DFT results

r2SCAN ΔSCF on r2SCAN+rVV10 geometries predicts that a surface Al atom (bonded to 2 F and 2 O, and to Cl of the adsorbate; 0.1 Å below the adsorbate-free surface's top heavy atom) beside intact adsorbed BCl3 on amorphous Al2O3 with 7.2 F per nm² (coverage 0.90 per nm²) (remark: its lab check passed, but had no case like this; one small patch, and a learned potential made the glass; the surface is metastable, as it has a lower form; partly dissociated, with a bond stretched by over 18%; at best metastable, as a reacted form is lower; a bond of the surface opens) has a ΔBE(Al 2p3/2) vs. the substrate peak of 0.14 eV, an Al 2p3/2 XPS shift due to initial-state effects, measured from the substrate's own peak of -0.33 eV and a final-state contribution to the Al 2p3/2 core-level shift relative to the substrate peak of 0.47 eV.
RPBE ΔSCF on r2SCAN+rVV10 geometries predicts that a surface Al atom (bonded to 6 Ru and 2 Al, and to O of the adsorbate; 0.1 Å above the adsorbate-free surface's top heavy atom) beside intact adsorbed acetylacetone (enol) on pristine RuAl (110) facet (coverage = 1.00/nm2) (remark: its lab check passed, but had no case like this) has a ΔBE(Al 2p3/2) vs. the substrate peak of 0.72 eV.